Computed values

With PET-OMat-S (machine-learned potential), we obtain for NaKCl₂ in No. 166 a formation energy per atom of -2.01 eV/atom.